Simulation summary

- CuTlO in P4/nmm, tetragonal: r2SCAN+rVV10 net magnetic moment 0.0 μB per atom
- Ti4V3C2N5 in R-3m: r²SCAN net magnetic moment 0.0 μB per atom
- Ba3Sn2O5(OH)4 in C2: r2SCAN+rVV10 net magnetic moment 0.0 μB per atom
- BC2N in R3m, rhombohedral: HSE06 net magnetic moment 0.0 μB per atom
- Al2Li2SeSCl4 in P2/c, monoclinic: r2SCAN+rVV10 net magnetic moment 0.0 μB per atom
- Ni2OsC6N6 in P-31m, trigonal: r²SCAN net magnetic moment 0.0 μB per atom
- TaAcRa2O6 in Fm-3m, cubic: r2SCANh net magnetic moment 0.0 μB per atom
- CrFeCs2Cl6 in C2/m, monoclinic: r2SCAN+U net magnetic moment 0.0 μB per atom
- FeLi2Cl4 in Cmmm, orthorhombic: r2SCAN+rVV10 net magnetic moment 0.0 μB per atom
- Fe3AlO8H4 in Pm, monoclinic: r2SCAN+U net magnetic moment 0.0 μB per atom
- PtCo4P in P3m1, trigonal: r²SCAN net magnetic moment 1.1 μB per atom
- In2Nb in P4/nmm, tetragonal: r²SCAN net magnetic moment 0.0 μB per atom
- CaGeI4 in C2/m, monoclinic: r2SCAN+rVV10 net magnetic moment 0.0 μB per atom
- LuCa3GeSi5 in Amm2, orthorhombic: r²SCAN net magnetic moment 0.0 μB per atom
- RhSr3Li in P63/mmc, hexagonal: r2SCAN+rVV10 net magnetic moment 0.0 μB per atom
- LaHS in P63/mmc, hexagonal: r2SCAN+rVV10 net magnetic moment 0.0 μB per atom
- MgCaSi in Pnma, orthorhombic: PBE net magnetic moment 0.0 μB per atom
- WSeS in R3m: rev-vdW-DF2 net magnetic moment 0.0 μB per atom
- HfGeTe in P4/nmm, tetragonal: PBE net magnetic moment 0.0 μB per atom
- Li2N3 in Pm-3: r²SCAN net magnetic moment 0.3 μB per atom
- Rb4Cu4Br8Cl3 in Cmmm: r2SCAN+rVV10 net magnetic moment 0.0 μB per atom
- Ti3Li4O8 in C2/m, monoclinic: r2SCANh net magnetic moment 0.0 μB per atom
- AlAg4Tm in P63mc, hexagonal: r²SCAN (remark: 4f moments left out) net magnetic moment 0.0 μB per atom
- Li6BN2H3 in I4/mmm, tetragonal: r²SCAN net magnetic moment 0.0 μB per atom
- La2Ti2Ta2N5 in R-3m: r²SCAN net magnetic moment 0.0 μB per atom
- YIr2In in Fm-3m: r²SCAN net magnetic moment 0.0 μB per atom
- LaCuIn in P-62m: r²SCAN net magnetic moment 0.0 μB per atom
- RhSi in P21/c, monoclinic: PBE net magnetic moment 0.0 μB per atom
- Sc3CrO6 in R-3: r2SCAN+U (remark: the magnetic order is undecided) net magnetic moment 0.3 μB per atom
- LuEuSb in I4/mmm, tetragonal: r²SCAN net magnetic moment 2.7 μB per atom
- CsRbK4O3 in I4mm: r²SCAN net magnetic moment 0.0 μB per atom
- K5Cu3Br9 in I4mm: r2SCAN+rVV10 net magnetic moment 0.0 μB per atom